At the HSE06 level, monoclinic ordered InAs$_{0.25}$P$_{0.25}$Sb$_{0.5}$ (space group #8) shows a calculated band gap of 0.33 eV.
At the DD-RSH-CAM level, SrReF6 (space group R-3) shows a calculated band gap of 8.99 eV.
At the HSE06 level, trigonal ordered Ge$_{0.25}$Si$_{0.75}$ (space group #156) (under 2 GPa) shows a calculated band gap of 0.92 eV.
At the GW (G₀W₀@HSE06) level, monoclinic Rb$_{2}$AuAgSe$_{2}$ (space group #12) shows a calculated band gap of 3.03 eV.